DFT results

binary-encounter-Bethe (BEB) theory on Hartree-Fock orbitals with an ωB97M-V threshold run on gaseous Si(O)H(OH), name: hydrido(hydroxo)oxosilicon (remark: not checked against measurements) finished: total electron-impact ionization cross section Q_ion(12 eV) = 0.157 Å², total electron-impact ionization cross section Q_ion(15 eV) = 0.671 Å², total electron-impact ionization cross section Q_ion(20 eV) = 1.88 Å², total electron-impact ionization cross section Q_ion(30 eV) = 3.88 Å², total electron-impact ionization cross section Q_ion(50 eV) = 5.71 Å², total electron-impact ionization cross section Q_ion(70 eV) = 6.27 Å²
binary-encounter-Bethe (BEB) theory on Hartree-Fock orbitals with an ωB97M-V threshold run on gaseous IrO2, name: iridium dioxide (remark: not checked against measurements; its ionization threshold is unsure; Hartree-Fock's electronic state may differ from DFT's) finished: total electron-impact ionization cross section Q_ion(12 eV) = 0.0466 Å², total electron-impact ionization cross section Q_ion(15 eV) = 0.428 Å², total electron-impact ionization cross section Q_ion(20 eV) = 1.77 Å², total electron-impact ionization cross section Q_ion(30 eV) = 4.03 Å², total electron-impact ionization cross section Q_ion(50 eV) = 6.11 Å², total electron-impact ionization cross section Q_ion(70 eV) = 6.81 Å²
binary-encounter-Bethe (BEB) theory on Hartree-Fock orbitals with an ωB97M-V threshold run on gaseous GaCl3(C2H4), name: trichloro(ethylene)gallium (remark: not checked against measurements) finished: total electron-impact ionization cross section Q_ion(12 eV) = 0.0852 Å², total electron-impact ionization cross section Q_ion(15 eV) = 1.74 Å², total electron-impact ionization cross section Q_ion(20 eV) = 5.53 Å², total electron-impact ionization cross section Q_ion(30 eV) = 10.8 Å², total electron-impact ionization cross section Q_ion(50 eV) = 15.3 Å², total electron-impact ionization cross section Q_ion(70 eV) = 16.3 Å²
binary-encounter-Bethe (BEB) theory on Hartree-Fock orbitals with an ωB97M-V threshold run on gaseous ZnEtF, name: ethylfluorozinc (remark: not checked against measurements) finished: total electron-impact ionization cross section Q_ion(12 eV) = 0.175 Å², total electron-impact ionization cross section Q_ion(15 eV) = 0.678 Å², total electron-impact ionization cross section Q_ion(20 eV) = 2.42 Å², total electron-impact ionization cross section Q_ion(30 eV) = 5.22 Å², total electron-impact ionization cross section Q_ion(50 eV) = 7.87 Å², total electron-impact ionization cross section Q_ion(70 eV) = 8.69 Å²
binary-encounter-Bethe (BEB) theory on Hartree-Fock orbitals with an ωB97M-V threshold run on gaseous NO2, name: nitrogen dioxide (remark: not checked against measurements) finished: total electron-impact ionization cross section Q_ion(12 eV) = 0.0287 Å², total electron-impact ionization cross section Q_ion(15 eV) = 0.225 Å², total electron-impact ionization cross section Q_ion(20 eV) = 0.711 Å², total electron-impact ionization cross section Q_ion(30 eV) = 1.85 Å², total electron-impact ionization cross section Q_ion(50 eV) = 3.17 Å², total electron-impact ionization cross section Q_ion(70 eV) = 3.73 Å²
binary-encounter-Bethe (BEB) theory on Hartree-Fock orbitals with an ωB97M-V threshold run on gaseous TiCl3(OSiMe3), name: trichloro(trimethylsiloxo)titanium (remark: not checked against measurements; Hartree-Fock's electronic state may differ from DFT's) finished: total electron-impact ionization cross section Q_ion(12 eV) = 0.271 Å², total electron-impact ionization cross section Q_ion(15 eV) = 1.97 Å², total electron-impact ionization cross section Q_ion(20 eV) = 7.72 Å², total electron-impact ionization cross section Q_ion(30 eV) = 15.8 Å², total electron-impact ionization cross section Q_ion(50 eV) = 22.6 Å², total electron-impact ionization cross section Q_ion(70 eV) = 24.1 Å²
binary-encounter-Bethe (BEB) theory on Hartree-Fock orbitals with an ωB97M-V threshold run on gaseous SiCl3(OMe), name: trichloro(methoxy)silane (remark: not checked against measurements) finished: total electron-impact ionization cross section Q_ion(12 eV) = 0.0672 Å², total electron-impact ionization cross section Q_ion(15 eV) = 1.13 Å², total electron-impact ionization cross section Q_ion(20 eV) = 4.43 Å², total electron-impact ionization cross section Q_ion(30 eV) = 9.50 Å², total electron-impact ionization cross section Q_ion(50 eV) = 13.9 Å², total electron-impact ionization cross section Q_ion(70 eV) = 15.0 Å²
binary-encounter-Bethe (BEB) theory on Hartree-Fock orbitals with an ωB97M-V threshold run on gaseous RhF2, name: rhodium difluoride (remark: not checked against measurements; Hartree-Fock's electronic state may differ from DFT's) finished: total electron-impact ionization cross section Q_ion(12 eV) = 0.0280 Å², total electron-impact ionization cross section Q_ion(15 eV) = 0.199 Å², total electron-impact ionization cross section Q_ion(20 eV) = 1.13 Å², total electron-impact ionization cross section Q_ion(30 eV) = 3.08 Å², total electron-impact ionization cross section Q_ion(50 eV) = 5.05 Å², total electron-impact ionization cross section Q_ion(70 eV) = 5.85 Å²
binary-encounter-Bethe (BEB) theory on Hartree-Fock orbitals with an ωB97M-V threshold run on gaseous InF2Br, name: bromodifluoroindium (remark: not checked against measurements) finished: total electron-impact ionization cross section Q_ion(12 eV) = 0.0845 Å², total electron-impact ionization cross section Q_ion(15 eV) = 0.883 Å², total electron-impact ionization cross section Q_ion(20 eV) = 2.58 Å², total electron-impact ionization cross section Q_ion(30 eV) = 5.16 Å², total electron-impact ionization cross section Q_ion(50 eV) = 7.73 Å², total electron-impact ionization cross section Q_ion(70 eV) = 8.58 Å²
binary-encounter-Bethe (BEB) theory on Hartree-Fock orbitals with an ωB97M-V threshold run on gaseous c-C4H8, name: cyclobutane (remark: not checked against measurements) finished: total electron-impact ionization cross section Q_ion(12 eV) = 0.229 Å², total electron-impact ionization cross section Q_ion(15 eV) = 1.25 Å², total electron-impact ionization cross section Q_ion(20 eV) = 3.49 Å², total electron-impact ionization cross section Q_ion(30 eV) = 6.96 Å², total electron-impact ionization cross section Q_ion(50 eV) = 9.89 Å², total electron-impact ionization cross section Q_ion(70 eV) = 10.5 Å²
binary-encounter-Bethe (BEB) theory on Hartree-Fock orbitals with an ωB97M-V threshold run on gaseous AsH2(CF3), name: (trifluoromethyl)arsine (remark: not checked against measurements) finished: total electron-impact ionization cross section Q_ion(12 eV) = 0.163 Å², total electron-impact ionization cross section Q_ion(15 eV) = 0.700 Å², total electron-impact ionization cross section Q_ion(20 eV) = 1.95 Å², total electron-impact ionization cross section Q_ion(30 eV) = 4.47 Å², total electron-impact ionization cross section Q_ion(50 eV) = 6.99 Å², total electron-impact ionization cross section Q_ion(70 eV) = 7.86 Å²
binary-encounter-Bethe (BEB) theory on Hartree-Fock orbitals with an ωB97M-V threshold run on gaseous CrO2(OH)2, name: dihydroxodioxochromium (remark: not checked against measurements; its ionization threshold is unsure; Hartree-Fock's electronic state may differ from DFT's) finished: total electron-impact ionization cross section Q_ion(12 eV) = 0.0110 Å², total electron-impact ionization cross section Q_ion(15 eV) = 0.227 Å², total electron-impact ionization cross section Q_ion(20 eV) = 1.48 Å², total electron-impact ionization cross section Q_ion(30 eV) = 4.14 Å², total electron-impact ionization cross section Q_ion(50 eV) = 6.90 Å², total electron-impact ionization cross section Q_ion(70 eV) = 7.99 Å²
binary-encounter-Bethe (BEB) theory on Hartree-Fock orbitals with an ωB97M-V threshold run on gaseous WO2(OiPr)2, name: diisopropoxodioxotungsten (remark: not checked against measurements; Hartree-Fock's electronic state may differ from DFT's) finished: total electron-impact ionization cross section Q_ion(12 eV) = 0.280 Å², total electron-impact ionization cross section Q_ion(15 eV) = 1.43 Å², total electron-impact ionization cross section Q_ion(20 eV) = 6.09 Å², total electron-impact ionization cross section Q_ion(30 eV) = 14.0 Å², total electron-impact ionization cross section Q_ion(50 eV) = 21.4 Å², total electron-impact ionization cross section Q_ion(70 eV) = 23.7 Å²
binary-encounter-Bethe (BEB) theory on Hartree-Fock orbitals with an ωB97M-V threshold run on gaseous Pb(OH)2, name: dihydroxolead (remark: not checked against measurements; too low, as an outer core shell is left out) finished: total electron-impact ionization cross section Q_ion(12 eV) = 0.252 Å², total electron-impact ionization cross section Q_ion(15 eV) = 1.05 Å², total electron-impact ionization cross section Q_ion(20 eV) = 2.62 Å², total electron-impact ionization cross section Q_ion(30 eV) = 4.90 Å², total electron-impact ionization cross section Q_ion(50 eV) = 6.80 Å², total electron-impact ionization cross section Q_ion(70 eV) = 7.30 Å²
binary-encounter-Bethe (BEB) theory on Hartree-Fock orbitals with an ωB97M-V threshold run on gaseous SOBr2, name: thionyl bromide (remark: not checked against measurements) finished: total electron-impact ionization cross section Q_ion(12 eV) = 0.233 Å², total electron-impact ionization cross section Q_ion(15 eV) = 1.71 Å², total electron-impact ionization cross section Q_ion(20 eV) = 4.30 Å², total electron-impact ionization cross section Q_ion(30 eV) = 7.89 Å², total electron-impact ionization cross section Q_ion(50 eV) = 10.8 Å², total electron-impact ionization cross section Q_ion(70 eV) = 11.4 Å²
binary-encounter-Bethe (BEB) theory on Hartree-Fock orbitals with an ωB97M-V threshold run on gaseous IrF2, name: iridium difluoride (remark: not checked against measurements; Hartree-Fock's electronic state may differ from DFT's) finished: total electron-impact ionization cross section Q_ion(12 eV) = 0.0938 Å², total electron-impact ionization cross section Q_ion(15 eV) = 0.517 Å², total electron-impact ionization cross section Q_ion(20 eV) = 1.63 Å², total electron-impact ionization cross section Q_ion(30 eV) = 3.78 Å², total electron-impact ionization cross section Q_ion(50 eV) = 5.82 Å², total electron-impact ionization cross section Q_ion(70 eV) = 6.57 Å²